{"formula": "N2 adsorbed on Si-terminated IrSi(011) (axes b < a < c)", "xc": "rev-vdW-DF2", "remark": "this method missed its lab check", "adsorption energy, with more negative values meaning stronger binding [eV]": -0.12, "formation energy (reference species: NH3(g), H2(g)) [eV]": 1.57}
{"formula": "Zr(NMe2)4 adsorbed on chlorinated monoclinic HfO2(-111), with 2.3 terminal Cl and 6.9 bridging Cl per nm²", "case": "non-dissociative adsorption, θ = 0.76 nm⁻²", "xc": "ωB97M-V//r2SCAN+rVV10", "remark": "not checked against measurements", "Ead (negative values indicate attraction to the surface) [eV]": -0.86}
{"formula": "atomic H adsorbed on Ge(100)-(2×1), with one H on each dimer atom", "case": "surface concentration 0.78E14 cm-2", "xc": "RPBE-D3//r2SCAN+rVV10", "remark": "not checked against measurements; at best metastable, as a reacted form is lower in r2SCAN+rVV10; a bond of the surface opens", "Ead (negative values indicate attraction to the surface) [eV]": -1.38, "adsorption energy with respect to 1/2 H2(g) [eV]": 0.90}
{"formula": "CF2 adsorbed on hydroxylated wurtzite ZnO(10-10), with 3.0 terminal OH, 3.0 bridging OH and 3.0 H2O per nm²", "case": "coverage 0.75 per nm², intact", "xc": "r2SCAN+rVV10", "remark": "not checked against measurements; at best metastable, as a reacted form is lower in r2SCAN+rVV10; a bond of the surface opens", "Ead (negative values indicate attraction to the surface) [eV]": -1.98}